Simulation summary

## NiPdSrZn [R3m]
MACE-MPA-0 (machine-learned potential) results
formation energy per atom: -0.33 eV atom⁻¹

## F6RbTc [Fm-3m]
DFT (r2SCAN) results
formation energy per atom: -2.44 eV atom⁻¹

## Cd5S2Se2Te [Imm2]
AM05 results
remark: doubtful: it includes the strain energy of another functional's geometry
formation energy per atom: -0.53 eV atom⁻¹

## Ca2MgNSn [P4/mmm]
DFT (PBEsol) results
formation energy per atom: -0.78 eV atom⁻¹

## Al2CuIrRu2 [F222]
PET-OMAD-S (machine-learned potential) results
formation energy per atom: -0.13 eV atom⁻¹

## Al9Nb2Ta [Fmmm]
PET-MAD-S 1.6 (machine-learned potential) results
formation energy per atom: -0.44 eV atom⁻¹

## NiRuW2 [P4/mmm]
WC results
formation energy per atom: -0.01 eV atom⁻¹

## ordered Sn0.5Ge0.25Si0.25 [C2/m]
hybrid DFT (HSE06) results
formation energy per atom: 0.10 eV atom⁻¹

## ordered Sn0.25Ge0.75C2 [P3m1]
DFT (PBEsol) results
formation energy per atom: 0.99 eV atom⁻¹

## CdF6KSc [P312]
r2SCAN+SOC results
formation energy per atom: -3.38 eV atom⁻¹

## potassium tellurate(VI) [I4/mmm]
RPA@r2SCAN results
formation energy per atom: -1.58 eV atom⁻¹

## Ag5Pt [Pmmm]
MACE-MPA-0 (machine-learned potential) results
formation energy per atom: 0.00 eV atom⁻¹

## Hf2Au3Zn [P4mm]
DFT (PBEsol) results
formation energy per atom: -0.41 eV atom⁻¹

## Ag2At6InLi3 [P31m]
PET-MAD-S 1.6 (machine-learned potential) results
formation energy per atom: -0.77 eV atom⁻¹

## LiPtTi4 [P4/mmm]
DFT (LDA) results
remark: doubtful: it includes the strain energy of another functional's geometry
formation energy per atom: -0.22 eV atom⁻¹

## Ba2LaNbO6 [I4/m]
MACE-MPA-0 (machine-learned potential) results
formation energy per atom: -3.13 eV atom⁻¹

## GaGeNi2Sr2 [P4mm]
DFT (PBEsol) results
formation energy per atom: -0.43 eV atom⁻¹

## Ca2Li3 [P-3m1]
r2SCAN+SOC results
formation energy per atom: 0.10 eV atom⁻¹

## La2NbO8Ta [Cm]
SevenNet-0 (machine-learned potential) results
formation energy per atom: -3.19 eV atom⁻¹

## AlCuPt2 [Cmmm]
optPBE-vdW results
formation energy per atom: -0.66 eV atom⁻¹

## CsI6LaRb2 [R3]
DFT (LDA) results
remark: doubtful: it includes the strain energy of another functional's geometry
formation energy per atom: -1.77 eV atom⁻¹

## Co3IrSb4Te4 [R3]
SCAN results
remark: doubtful: it includes the strain energy of another functional's geometry
formation energy per atom: -0.26 eV atom⁻¹

## BGa3P4 [Amm2]
SG4 results
formation energy per atom: -0.22 eV atom⁻¹

## AgTe2Tm [P-421m]
DFT (r2SCAN) results
formation energy per atom: -1.03 eV atom⁻¹